DFT results

body-centered cubic Mo(100) on top of t-HfO₂(001); r²SCAN+rVV10 (remark: this method failed a lab check: work of separation); work of separation: 2.35 J/m²
R-3m MgCN2(01-12) on R3m InGaZnO4(11-20); r²SCAN+rVV10; work of separation: 0.848 J/m²; shortest distance across: 2.05 Å; interface dipole: -0.355 eV
hexagonal NdGa₂(0001) on top of fcc Cu(111); r²SCAN+rVV10; work of separation: 2.77 J/m²; shortest distance across: 2.55 Å; contact potential: -0.870 eV
cubic GaAs(110) on top of tetragonal BaTiO₃(110); r²SCAN+rVV10; work of separation: 1.17 J/m²; shortest distance across: 1.95 Å; interface dipole: 1.60 eV
cubic SrTiO₃(100) on top of orthorhombic Bi₂MoO₆(100); r²SCAN+rVV10; work of separation: 1.40 J/m²; shortest distance across: 1.88 Å; interface dipole: -0.735 eV
hexagonal C(0001) on top of trigonal MgI₂(0001); r²SCAN+rVV10 (remark: this method failed a lab check: work of separation); work of separation: 0.284 J/m²
tetragonal TiAl₃(112) on top of L12-ordered CuAu₃(111); r²SCAN+rVV10; work of separation: 3.06 J/m²; shortest distance across: 2.60 Å; contact potential: -0.857 eV
D88 Ti₅Si₃(101̄0) on top of orthorhombic MgSiN₂(010); r²SCAN+rVV10 (remark: this method failed a lab check: work of separation); work of separation: 2.66 J/m²
P63/mmc C(0001) on P-3m1 SnS2(0001); r²SCAN+rVV10 (remark: this method failed a lab check: work of separation); work of separation: 0.328 J/m²
P21/c Ag2SiS3(001) on P42/mnm SnO2(110); r²SCAN+rVV10; work of separation: 0.577 J/m²; shortest distance across: 2.23 Å; interface dipole: -0.389 eV
hexagonal Si₃N₄(112̄0) on top of tetragonal CuInSe₂(101); r²SCAN+rVV10; work of separation: 1.68 J/m²; shortest distance across: 1.88 Å; interface dipole: 2.69 eV
α-Al(111) on top of hexagonal NbSi₂(0001); r²SCAN+rVV10; work of separation: 3.20 J/m²; shortest distance across: 2.71 Å; contact potential: -0.0436 eV
hexagonal NbN(101̄0) on top of antifluorite Na₂Te(111), fit 2; r²SCAN+rVV10 (remark: this method failed a lab check: work of separation); work of separation: 0.402 J/m²
rutile-type IrO₂(100) on top of B2 NdHg(110); r²SCAN+rVV10; work of separation: 3.56 J/m²; shortest distance across: 2.23 Å; contact potential: 2.63 eV
tetragonal MgSiAs₂(110) on top of tetragonal AgGaS₂(110); r²SCAN+rVV10; work of separation: 1.51 J/m²; shortest distance across: 2.19 Å; interface dipole: -0.309 eV
delafossite PtCoO₂(0001) on top of cubic Si(111); r²SCAN+rVV10 (remark: this method failed a lab check: work of separation); work of separation: 4.94 J/m²